First-principles data

When Y$_6$Ge$_3$AsS$_2$ (space group C2/m) is calculated with DFT (r2SCAN), the states at the Fermi level is 0.37 per eV per atom. When Dy$_4$Zr$_3$O$_{12}$ (space group P-1) is calculated with DFT (r2SCAN), the volume is 13 Å³ per atom. We ran DFT (r2SCAN) on CsHS2O7 (space group P-1) and found that its elastic constant (C45) is -0.9 GPa, its elastic constant (C46) is 1.2 GPa and its elastic constant (C56) is -3.1 GPa. When MgPd$_{12}$In$_3$ (space group P4/mmm) is calculated with DFT (r2SCAN), the mean interband ε2 from 800 to 2500 nm is 32. We ran DFT (r2SCAN) on HfPt$_2$ (space group Cmcm) and found that its nearest neighbours (Hf–Pt) is 2.75 Å. We ran DFT (r2SCAN) on CrVS3 (space group P21/m) and found that its electron mass (at 4° from c) is 0.88 m_e, its electron mass (along b) is 1.1 m_e and its electron mass (at 4° from the normal to the bc plane) is 3.5 m_e. When Ti$_6$CuGa$_2$ (space group P-62m) is calculated with DFT (r2SCAN), the mean Bader charge (Ti) is 0.91 e, the mean Bader charge (Cu) is -2.02 e and the mean Bader charge (Ga) is -1.72 e. When K$_2$PdTeSe (space group Imm2) is calculated with r2SCAN+rVV10 shifted to the HSE06 gap, the refractive index at 589 nm (along a) is 3.88, the refractive index at 589 nm (along b) is 2.15 and the refractive index at 589 nm (along c) is 3.13. We ran DFT (r2SCAN) on Sc$_3$Mg$_4$Ag (space group P4/mmm) (remark: metallic, and in good metals electrons carry most of the heat) and found that its bulk over shear modulus is 1.85, its longitudinal sound speed is 5.38 km/s, its transverse sound speed is 3.02 km/s, its mean sound speed is 3.36 km/s, its Debye temperature is 357 K and its minimum lattice thermal conductivity is 0.81 W/(m K). We ran DFT (r2SCAN) on CaMg$_3$Ni$_8$ (space group R3m) and found that its field gradient Vzz (Ca) is -0.22 ×10²¹ V/m², its field gradient's asymmetry (Ca) is 0.00, its quadrupole coupling size (Ca) is 0.214 MHz and its highest NQR line (Ca) is 0.046 MHz. When Ba$_6$Au$_2$S (space group Pnnm) is calculated with DFT (r2SCAN), the electrons per atom (filled shells, Ba 5p) is 6.0, the band centre from the Fermi level (filled shells, Ba 5p) is -14.62 eV, the electrons per atom (filled shells, Au 5d) is 9.8, the band centre from the Fermi level (filled shells, Au 5d) is -4.79 eV, the electrons per atom (filled shells, S 3p) is 5.5 and the band centre from the Fermi level (filled shells, S 3p) is -3.70 eV. When Ti2TaMn2 (space group Cmcm) is calculated with DFT (r2SCAN), the mean Bader charge (Ti) is 1.00 e, the mean Bader charge (Ta) is 0.24 e and the mean Bader charge (Mn) is -1.12 e. We ran hybrid DFT (HSE06) on Ni$_3$(O$_2$)$_4$ (space group R-3) and found that its computed gap of one spin is 3.85 eV. We ran DFT (r2SCAN) on TiVMoRh (space group P4mm) and found that its electrons per atom (filled shells, Ti 3d) is 2.8, its band centre from the Fermi level (filled shells, Ti 3d) is -2.22 eV, its electrons per atom (filled shells, V 3d) is 3.8, its band centre from the Fermi level (filled shells, V 3d) is -2.11 eV, its electrons per atom (filled shells, Mo 4d) is 5.4 and its band centre from the Fermi level (filled shells, Mo 4d) is -2.25 eV. We ran DFT (r2SCAN) on kappa-phase Hf$_9$Mo$_4$B and found that its interband ε2 (0.5 eV) is 75, its interband ε2 (0.75 eV) is 52, its interband ε2 (1 eV) is 46, its interband ε2 (1.25 eV) is 35, its interband ε2 (1.5 eV) is 32 and its interband ε2 (2 eV) is 26. When CrAl$_3$ (space group Pm-3m) is calculated with DFT (r2SCAN), the field gradient Vzz (Cr) is 0.00 ×10²¹ V/m², the field gradient Vzz (Al) is 1.25 ×10²¹ V/m², the field gradient's asymmetry (Al) is 0.00, the quadrupole coupling size (Al) is 4.43 MHz and the highest NQR line (Al) is 1.33 MHz. When FrRbSeO3 (space group P-3m1) is calculated with DFT (r2SCAN), the electrons per atom (filled shells, Rb 4p) is 6.0, the band centre from the valence band top (filled shells, Rb 4p) is -9.42 eV, the electrons per atom (filled shells, Se 4p) is 2.2, the band centre from the valence band top (filled shells, Se 4p) is -4.42 eV, the electrons per atom (filled shells, O 2p) is 5.0 and the band centre from the valence band top (filled shells, O 2p) is -2.02 eV. When Er$_5$Pt$_4$ (space group Pnma) is calculated with DFT (r2SCAN), the mean Bader charge (Er) is 1.60 e and the mean Bader charge (Pt) is -2.00 e. When Cu$_2$MnSn$_3$S$_8$ (space group R-3m) is calculated with DFT (r2SCAN), the quadrupole coupling size (Mn) is 1.14 MHz, the highest NQR line (Mn) is 0.331 MHz, the field gradient Vzz (Sn) is 4.85 ×10²¹ V/m² and the field gradient's asymmetry (Sn) is 0.04. When C29H32N4O4 (space group I-4) is calculated with hybrid DFT (HSE06), the computed least direct gap is 4.18 eV and the computed band gap with spin-orbit coupling is 4.15 eV. When La$_2$IrSn$_3$ (space group Cm) is calculated with DFT (r2SCAN), the states at the Fermi level is 0.71 per eV per atom. When ε-Au$_3$In is calculated with DFT (r2SCAN), the reflectance (450 nm) is 63 %, the reflectance (550 nm) is 61 %, the reflectance (633 nm) is 63 % and the reflectance (650 nm) is 66 %. When V$_4$SnC$_2$P (space group P-6m2) is calculated with DFT (r2SCAN), the mean Bader basin volume (V) is 9.0 Å³, the mean Bader basin volume (Sn) is 22.7 Å³, the mean Bader basin volume (C) is 11.3 Å³ and the mean Bader basin volume (P) is 16.6 Å³. When CaMgAmNbO$_6$ (space group Pc) is calculated with DFT (r2SCAN), the net moment is 0.6 μB per atom.